{"compound": "GaAs (gallium(III) arsenide)", "system": "Ta at an interstitial site, charge +1, spin 1, about C3v symmetry, nucleus: As with 4 Ga at 2.38 to 2.46 Å, 5.08 Å from the atom with the most spin, mean of 3 alike", "method": "HSE06", "C_Q(⁷⁵As) [MHz]": 42.7, "asymmetry parameter η": 0.10, "local spin population from Voronoi analysis [electrons]": 0.007, "PAW-sphere s spin population of the atom [electrons]": 0.002, "p-projected spin magnetization within the atom's PAW sphere [electrons]": 0.003}
{"compound": "4H-silicon carbide", "system": "substitutional As on the Si site neighboring substitutional vanadium on the Si site, 4H polytype, charge 0, spin 1, on the hexagonal site of Si and the quasi-cubic site of Si, about Cs symmetry, nucleus: As with 4 C at 1.89 to 1.94 Å, part of the defect, 3.17 Å from the atom with the most spin", "method": "r²SCAN on HSE06 geometries", "C_Q(⁷⁵As) [MHz]": -27.8, "local spin population from Voronoi analysis [electrons]": 0.017}
{"compound": "Si (silicon)", "system": "substitutional As dopant neighboring a substitutional S dopant, charge 0, spin 1/2, about Cs symmetry, nucleus: As with 3 Si at 2.37 Å, part of the defect, 4.01 Å from the atom with the most spin", "method": "PBEsol on HSE06 geometries", "remark": "the cell is far too small for this state", "C_Q(⁷⁵As) [MHz]": -82.2, "local spin population from Voronoi analysis [electrons]": 0.008}